DFT results

| Compound | Space group | Method | Remark | Result |
|---|---|---|---|---|
| intermetallic MoPd$_4$Pt$_4$ | No. 139 | linear response in PBEsol | - | electron-phonon coupling λ 0.22 |
| BaNbSbO$_6$ | No. 7 | r2SCAN | without LO-TO splitting | highest zone-center phonon frequency 805 cm⁻¹ |
| Na$_2$(OH)Br | No. 11 | r²SCAN+rVV10 | - | formation energy -1.6 eV per atom |
| lithium arsenide (Li$_3$As) | No. 194 | r2SCAN | - | hole mass in the heaviest direction 2.15 mₑ; holes' distance to the next band at their edge 0.00 eV; electrons' least distance to the next band, among the states near their edge 3.97 eV; holes' least distance to the next band, among the states near their edge 0.00 eV; distance from the electrons' edge to the other spin's 0.00 eV; distance from the holes' edge to the other spin's 0.00 eV |
| Sr2CaH6 | P-3m1 | r²SCAN+rVV10 | - | density 2.65 g/cm³; energy above competing phases 48 meV/atom; cohesive energy 2.88 eV/atom |
| InPb | P4/nmm | r²SCAN+rVV10 | - | volume 28 Å³ per atom |
| ilmenite-type ZnTiO$_3$ | - | r²SCANh | - | net magnetic moment 0.0 μB per atom |
| intermetallic MgCdGa | No. 216 | PBEsol | - | density 5.29 g/cm³; states at Fermi level 0.35 per eV per atom |